First-principles data

Within r2SCAN with HSE06 band edges, the point defect Vac_Sc in S3Sc2 (space group #12) (Wyckoff 2d, x = 0, y = 0.5, z = 0.5, most favourable chemical potentials for this defect) is found to have a ΔH_f (E_F = E_VBM + E_g/2) of 1.92 eV.
Within r2SCAN with HSE06 band edges, Si on Al's site in CuAu-ordered GaAlN2 (space group P-4m2) (in the growth that favours it most) is found to have a ΔH_f (E_F = E_VBM + E_g/2) of -0.45 eV.